{"compound": "Bi3SnS6", "space_group": "P21/m", "method": "r²SCAN+rVV10", "cell volume per atom [Å3/atom]": 25.7}
{"compound": "Cs2LiCaBr5", "space_group": "Cmc21", "method": "r²SCAN+rVV10", "cell volume per atom [Å3/atom]": 35.6}
{"compound": "Cs2NaAuBr6", "space_group": "I4/mmm", "method": "r²SCAN+rVV10", "cell volume per atom [Å3/atom]": 34.0}
{"compound": "Sr3Zn2Al4", "space_group": "C2/m", "method": "DFT (r2SCAN)", "cell volume per atom [Å3/atom]": 25.8}
{"compound": "Mg2TiO2(BO3)", "space_group": "Pbam", "method": "r²SCAN+U", "cell volume per atom [Å3/atom]": 9.8}
{"compound": "K4GeBr6", "space_group": "P4/mnc", "method": "r²SCAN+rVV10", "cell volume per atom [Å3/atom]": 31.6}
{"compound": "CsPt2Te3", "space_group": "R-3m", "method": "r²SCAN+rVV10", "cell volume per atom [Å3/atom]": 32.5}
{"compound": "BaGa3Al4", "space_group": "P4/mmm", "method": "DFT (r2SCAN)", "cell volume per atom [Å3/atom]": 21.0}